Task: estimate the optB88-vdW//r²SCAN+rVV10 result for the reaction O-H* + HfCp2Cl2 → O-Hf(C5H5)2Cl* + HCl (HfCp2Cl2 = dichlorobis(cyclopentadienyl)hafnium) at a full inhibitor layer of (dimethylamino)trimethylsilane (bound by SiMe3(NMe2) + H* → SiC3H9* + C2H7N; 2.5 per nm²), less one molecule per cell, on amorphous HfO2 with 6.7 OH per nm² (1.19 nm² cell) (remark: not checked against measurements; one patch of a glass that a learned potential made).
Answer: ΔE, separated reactants → separated products -0.12 eV

Task: estimate the DD-PBE0 result for interstitial Cl in amorphous In-Ga-Zn-O with an In:Ga:Zn atomic ratio of 1:1:4 (at a site where it is a chloride anion at net charge -1, Cl bound to Zn neighbors at 2.38 and 2.83 Å, electron chemical potential at the CBM, μ_Cl = ½μ(Cl$_{2}$)) (remark: a learned potential made the glass; not checked against measurements; one site in one model).
Answer: energy of formation for charge state -1 -1.90 eV

Task: estimate the HSE06 ΔSCF on r²SCAN+rVV10 geometries result for an In atom (bonded to 3 Cl, and to O of the surface) of intact adsorbed InCl3 on silanol-terminated SiO$_{2}$ (α-cristobalite, (101) face) with 4.9 single ≡Si–OH sites per nm² (areal coverage of 0.61 per square nanometer) (remark: not checked against measurements).
Answer: In 3d5/2 binding energy shift relative to In bonded to 3 Cl in gas-phase InCl$_{3}$ -1.45 eV

Q: What does r²SCAN+rVV10//rev-vdW-DF2 give for the reaction MoHO2Br* → MoO2Br* + H* on Mo(110) (remark: this method puts whole depositions too far uphill)?
A: The ΔE$_{rxn}$ (species adsorbed separately) is -0.18 eV.

Q: What does CCSD(T)//ωB97X-D3(BJ) give for the gas-phase dissociative ionization e⁻ + XeF3 → XeF2⁺ + F + 2 e⁻ (remark: not checked against measurements)?
A: The thermochemical threshold at 0 K is 12.39 eV.

Task: estimate the r²SCAN+rVV10 result for adsorbed WF$_{6}$ on a fluorinated monoclinic ZrO$_{2}$ ($\bar{1}$11) surface carrying 18.0 F atoms per nm² (coverage 0.75 × 10¹⁴ cm⁻², molecular state) (remark: not checked against measurements; the surface is metastable, as it has a lower form).
Answer: ΔE$_{ads}$ (negative means binding) -0.51 eV

Task: estimate the r2SCAN result for tin-site carbon (C$_\text{Sn}$) in tetragonal rutile SnO$_{2}$.
Answer: shortest C–O bond length, q = +1 1.30 Å, displacement of C from the lattice site in charge state +1 1.20 Å, shortest C–O bond length, q = 0 1.30 Å and displacement of C from the lattice site in charge state 0 1.20 Å

Q: What does PBEsol give for the clean α-Al$_{2}$O$_{3}$(0001) surface with an adsorbed Rh_4 cluster (unreacted with the surface) (remark: the same calculation in r2SCAN+rVV10 missed its lab check; the flat form isn't level)?
A: The energy of the heaped or upright form less the flat-lying form is 0.61 eV.

Q: What does r²SCAN ΔSCF on r²SCAN+rVV10 geometries give for a C atom (bonded to 3 H and C; one of 3 alike) of gaseous tris(methylcyclopentadienyl)scandium (Sc(MeCp)3) (isolated molecular species) (remark: its lab check passed, but lacked some of these elements)?
A: The C 1s CEBE (vs. vacuum, calibrated to one measured line) is 290.51 eV, the C 1s binding energy shift relative to C bonded to 4 H in gas-phase CH$_{4}$ is -0.33 eV, the initial-state C 1s chemical shift referenced to C bonded to 4 H atoms in the free CH$_{4}$ molecule is 0.58 eV and the final-state component ΔE$_{final}$ of the C 1s shift from C bonded to 4 H in CH$_{4}$ gas is -0.91 eV.

Q: What does ωB97M-V//r²SCAN+rVV10 with a CCSD(T) cluster correction give for the reaction Ge2H6(g) + H* → GeH3* + GeH4(g) (exchange with a surface group; the two bonds swap partners) at a surface Si atom on H-covered Si(001)-2×1, strained by −3.0% in its plane (2.22 nm² cell) (remark: not checked against measurements; a lower path may exist)?
A: The surface reaction barrier from the adsorbed reactant, E$_{act}$ is 3.13 eV, the TS energy vs. separated reactants is 2.71 eV, the reverse activation energy from the adsorbed products is 3.11 eV and the overall energy barrier including desorption (largest rise from any state to a later one) is 3.13 eV.

Task: estimate the PBE0-D3(BJ)//ωB97X-D3(BJ) result for the gas-phase dissociative ionization e⁻ + RuCpEt(CO) → RuCpEt⁺ + CO + 2 e⁻ (remark: not checked against measurements).
Answer: thermochemical threshold at 0 K 8.83 eV

Q: What does r2SCAN give for an O atom (bonded to 1 In and 2 Ga; 3.68 Å from the defect) at an O vacancy holding one H (charge -1; as H on metal; the missing O was bonded to 3 Ga; nearest metals Ga at 1.4 Å, Zn at 2.0 Å, Ga at 2.3 Å, Zn at 3.0 Å and Ga at 3.2 Å) in amorphous oxide with a metal composition of In:Ga:Zn = 1:2:1 (remark: such values missed their lab check; a learned potential made the glass; metals trap two of the electrons, and in HSE06 such forms are almost never as stable as charge +1)?
A: The ¹⁷O NMR quadrupolar coupling parameter C_Q is 5.64 MHz and the EFG asymmetry parameter η is 0.53.

Q: What does DD-PBE0 on r²SCAN geometries give for an extra Mo atom in FSG dielectric (SiOF) (7% F) (q = +1, mean over supercells) (remark: not checked against measurements; the glass is a bond-switching model)?
A: The E$_{m}$ for migration 10 Å away from the lowest-energy site is 0.59 eV.

Task: estimate the HSE06 on r²SCAN geometries result for a Ga atom (bonded to 4 O; 2.96 Å from the defect) at interstitial H (charge -1; as a hydroxyl; nearest metals Ga at 2.5 Å, Ga at 2.6 Å, Zn at 2.6 Å, Ga at 2.8 Å and Zn at 2.9 Å) in amorphous InGaZnO$_{4}$ generated with a cooling rate of 270 K/ps (remark: such values missed their lab check; a learned potential made the glass; it may ionize in a larger cell; metals trap two of the electrons, and in HSE06 such forms are almost never as stable as charge +1).
Answer: quadrupole interaction constant C_Q of the ⁷¹Ga nucleus 17.2 MHz

Task: estimate the r²SCAN+rVV10 result for the etch step *RhF + *F → RhF2(g) (the Rh is an adatom, and takes F from the terrace) on Rh(111) with 9.1 F per nm² on its terrace (0.99 nm² cell) (remark: not checked against measurements; another form of the site takes a further ligand with no barrier; its electronic state is in doubt; r2SCAN+rVV10's magnetism here may be an artefact; the open-shell product is less sure).
Answer: reaction energy including product desorption 1.48 eV

Task: estimate the RPBE result for pseudomorphic Au/Zn(0001) (remark: the same calculation in r2SCAN+rVV10 missed its lab check on wetting).
Answer: differential formation energy per atom of monolayer 1, unstrained bulk metal reference (wetting if negative) 0.10 eV, excess surface energy of the monolayer-covered substrate over the bare substrate, bulk-metal reference 0.25 J/m2, E$_{b}$ per atom at 1 ML vs. free atoms (positive = bound) 2.36 eV and energy change per atom on swapping the first monolayer with the substrate's outermost layer 0.01 eV

Q: What does HSE06 on r²SCAN+rVV10 geometries give for 1L-Ga$_{2}$Se$_{3}$ (α-In$_{2}$Se$_{3}$ type) (under -4% biaxial strain, relaxed from a polar initial structure, fourfold-coordinated metal at the bottom and sixfold-coordinated metal on top) (remark: not checked against measurements)?
A: The computed band-gap energy is 1.69 eV.

Task: estimate the PBEsol ΔSCF on r²SCAN+rVV10 geometries result for a surface Al atom (bonded to 6 Ru and 2 Al, and to O of the adsorbate; 0.1 Å above the adsorbate-free surface's top heavy atom) beside intact adsorbed acetylacetone (enol) on clean RuAl(110) (areal coverage of 1.00 per square nanometer) (remark: its lab check passed, but had no case like this).
Answer: aluminum 2p3/2 core-electron binding energy shift (ΔCEBE) from the same level in the substrate 0.71 eV

Task: estimate the PBE0-D3(BJ)//ωB97X-D3(BJ) result for the addition reaction WOF$_{4}$ + N$_{2}$H$_{4}$ → W(NH$_{2}$NH)(OH)F$_{4}$ in the gas phase (remark: not checked against measurements).
Answer: ΔH‡(298 K) relative to separated reactants on the singlet surface 29.6 kJ mol⁻¹

Task: estimate the r2SCAN result for a Ga atom (neighbours O at 1.83, 1.85, 1.87 and 1.88 Å; nearest metal Ga at 3.03 Å; 4.53 Å from the defect) at an O vacancy (charge +1; the missing O was bonded to 2 Ga and 1 Zn; nearest metals Ga at 1.7 Å, Ga at 1.8 Å, Zn at 2.2 Å, Zn at 3.0 Å and Ga at 3.0 Å) in amorphous Ga-Zn oxide (Ga:Zn = 2:1) (remark: a learned potential made the glass; this form is never the stable one in HSE06).
Answer: site-projected s spin magnetisation (PAW sphere) 0.003 electrons, p component of the local spin magnetization in the PAW sphere 0.003 electrons and d-projected spin population within the atomic PAW sphere 0.001 electrons

Q: What does LAK on r²SCAN geometries give for a Zn atom (neighbours O at 1.90, 2.01, 2.01 and 2.07 Å; nearest metal Zn at 2.96 Å; 4.96 Å from the defect) at an O vacancy (charge +1; the missing O was bonded to 2 In and 2 Zn; nearest metals Zn at 2.0 Å, In at 2.1 Å, In at 2.4 Å, Zn at 2.8 Å and In at 3.4 Å) in amorphous oxide with a metal composition of In:Ga:Zn = 2:1:3 (remark: a learned potential made the glass; it may ionize in a larger cell; this form is never the stable one in HSE06)?
A: The site-projected s spin magnetisation (PAW sphere) is 0.005 electrons, the p component of the local spin magnetization in the PAW sphere is 0.003 electrons and the d-projected spin population within the atomic PAW sphere is 0.000 electrons.

Task: estimate the PBEsol + Boltzmann transport result for C54 TiSi2(001) with one adsorbed Ta atom per cell (157 Å² surface cell, with a the shortest axis and c the longest) (remark: the same calculation in r2SCAN missed its lab check on pure metals; the bare face reconstructs in this cell; includes a change of the whole surface's reconstruction).
Answer: 1 − p, with p the Fuchs specularity parameter (0 for specular reflection) 0.771, current-direction-averaged slope of film resistivity versus inverse thickness per surface, thick-film limit 12.72 μΩ cm nm, thickness-normalised excess resistivity Δρ·d for one surface of a thick film, current in the [100] direction 14.12 μΩ cm nm, thickness-normalised excess resistivity Δρ·d for one surface of a thick film, current in the [010] direction 11.32 μΩ cm nm, non-specular (diffuse) scattering cross section per defect 82.6 Å² and added resistivity × thickness versus the clean surface, scaled to one defect per nm² 13.62 μΩ cm nm

Task: estimate the PBEsol on r²SCAN geometries result for Mo$_\text{i}$ diffusion in NbN (P$\bar{6}$m2, #187) (remark: not checked against measurements).
Answer: energy barrier for migration parallel to [001] 1.69 eV, activation energy for migration in three dimensions 1.90 eV and E$_{sol}$ of Mo at the highest saddle point (μ_Mo = E$_{bulk}$) 13.48 eV

Q: What does r²SCAN-D4//PBE0-D3(BJ) give for the gas-phase reaction AlH2(OEt) → AlH2(OH) + C2H4 (remark: not checked against measurements)?
A: The ΔH^‡(298 K), single step is 248.8 kJ mol⁻¹.